DFT results

## tin on the indium site with added fluorine near the interface of a-HfO₂ on a-In₂O₃, depth in a-In₂O₃ = 6.6 Å, relative to interface 1
DFT (r2SCAN) results
remark: one site in one model; the glass itself may hold the carrier; the passivant doesn't stay bonded at the defect; includes a wider rearrangement of the stack; involves a charge at which the stack's own anions bond to each other; the same calculation in HSE06 missed its lab check
(+2/0) charge transition level above the a-In₂O₃ VBM: 0.91 eV